DFT results

amorphous InGaZnO4 of low density (4.75 g/cm³), Zn atom (bonded to 4 O; 3.72 Å from the defect) at interstitial H (charge -1; as H on metal; nearest metals In at 1.9 Å, In at 1.9 Å, Ga at 3.2 Å, Ga at 3.2 Å and Zn at 3.3 Å) by DFT (r2SCAN) (remark: such values missed their lab check; a learned potential made the glass; usually not the lowest form at this charge; includes a lasting rearrangement of the glass) => nuclear quadrupole coupling constant C_Q of ⁶⁷Zn -26.8 MHz, η (EFG) 0.65